DFT results

r2SCAN run on Mn6Co6Ga3Ge in R-3m, (11-26) surface finished: surface energy = 2.03 J/m²
r2SCAN run on CrNaP₂S₆(102̄) surface in P2₁/c finished: surface energy = 0.08 J/m²
r2SCAN run on Mo₄Nb(112̄3) surface in R3̄m finished: surface energy = 3.29 J/m²
r2SCAN+rVV10 run on bcc Sb(100) surface (remark: perhaps lowered by a distortion) finished: surface energy = 0.20 J/m²